Computed values

Calculations on the point defect Bi_Si in HfSiN2O (space group P21) (sublattice concentration 1/6) with DFT (r2SCAN) yield a substitution energy of 7.0 eV.

Calculations on nadorite (PbSbO2Cl) with hybrid DFT (HSE06) yield a calculated smallest direct gap of 2.864 eV.

With DFT (PBEsol), we obtain for the point defect Vac_As (q = 0) in In3P2As (space group Imm2) (30-atom cell, μ_i = μ_i(pure element)) a formation energy of 2.5 eV.

With HSE06@PBE, we obtain for Zr2GeSiO8 (space group I-4) a calculated band gap of 6.0 eV.

Calculations on the (110) face of half-Heusler FeTaSb (t_film = 10.4 Å) with DFT (r2SCAN) yield a work function of 4.1 eV.

With PBE+D3(BJ), we obtain for Au substituting for Cd in wurtzite CdS (space group P63mc) (1 in 18) (remark: doubtful) a net spin moment of the cell of 0.271 μB and a largest spin moment on one atom of 0.071 μB.

Calculations on the point defect Vac_Ga (q = 0) (site 1 of 2) in AlGa2In3N6 (space group Cm) (36-atom cell, μ_i = μ_i(pure element)) with MACE-MPA-0 (machine-learned potential) yield a formation energy of 6.2 eV.

Calculations on the point defect Sb_Te (next to 3 Ga) in GaInSeTe (space group P3m1) (sublattice concentration 1/8) with PBE+D3(BJ) (remark: doubtful) yield a substitution energy of 1.1 eV.

Calculations on Mg3Sb2P4 (space group P-43m) with DFT (PBEsol) yield a lattice constant a of 6.107 Å, a density of 3.210 g/cm³, a mean distance to the nearest neighbour of 2.637 Å and a mean distance from Sb to its 4 nearest neighbours of 2.645 Å.

With optB88-vdW, we obtain for a two-dimensional crystal of 24H-cadmium iodide (space group P3m1) (thickness of 4 layers) a cleavage energy of 0.2 J/m2.

With HSE06@PBE, we obtain for the (110) face of zinc-blende gallium nitride (space group F-43m) (t_film = 11.1 Å) an electron affinity of 3.8 eV. As measured, GaN (P63mc) has an electron affinity of 4.1 eV.

Calculations on AlGe10Si (space group P1) (close pair) with optB88-vdW (remark: doubtful: it includes the strain energy of another functional's geometry) yield an interaction energy of the pair (negative for attraction) of 0.535 eV.